Simulation summary

Compound, Case, Method, Remark, Result
bare W(110), "HfCl4 adsorbed on a full inhibitor layer of pinacolborane (bound by HBpin → BC6H12O2* + ½ H2; 2.7 per nm²), 1.48 nm² cell", optB88-vdW//r2SCAN+rVV10, not checked against measurements; it binds more strongly between the inhibitors, "energy of molecular adsorption, with negative values meaning bound -0.58 eV"
bare Ru(0001) surface, "reaction C6H5S* + H2O → PhSH + OH* at a full inhibitor layer of benzenethiol (bound by PhSH → C6H5S* + ½ H2; 1.9 per nm²), lateral cell area 1.57 nm², under 10 Pa of gas", transition-state theory on optB88-vdW//r2SCAN+rVV10, r2SCAN+rVV10 missed its lab check on layers' densities and losses, "Arrhenius parameter Ea for the rate constant from the adsorbed state at 250 °C 0.87 eV; log10(k/s⁻¹) from the adsorbed state at 250 °C 2.4; log10 of the rate constant of the reverse reaction in s⁻¹ at 250 °C 12.6; Ea for desorption of the gaseous product (Arrhenius, 250 °C) 2.56 eV; log10(k_des/s⁻¹) of the gaseous product at 250 °C -5.2; log10 of the reaction probability per surface collision at 250 °C -27.3"
"amorphous Si3N4 with 4.3 NH2 and 4.3 NH per nm², carrying the product of N-H* + Ru(acac)3 → N-Ru(acac)2* + Hacac", "H2 adsorbed, 2.33 nm² cell", transition-state theory on rev-vdW-DF2//r2SCAN+rVV10, not checked against measurements; one patch of a glass that a learned potential made; the slab has a lower form, base-10 logarithm of the rate constant for desorption of the intact molecule in s⁻¹ at 150 °C 12.9; base-10 logarithm of the rate constant for desorption of the intact molecule in s⁻¹ at 250 °C 12.9; base-10 logarithm of the rate constant for desorption of the intact molecule in s⁻¹ at 350 °C 12.8; base-10 logarithm of the rate constant for desorption of the intact molecule in s⁻¹ at 450 °C 12.8
hydroxylated monoclinic ZrO2(-111) facet bearing 4.5 bridging OH groups per square nanometer, "reaction O-H* + Ru(acac)3 → O-Ru(acac)2* + Hacac (Ru(acac)3 = tris(acetylacetonato)ruthenium), cell footprint 1.33 nm²", r2SCAN+rVV10, this method missed its lab check on barriers; crowded by its periodic images, "transition-state level, with the zero of energy at the separated reactants -0.50 eV"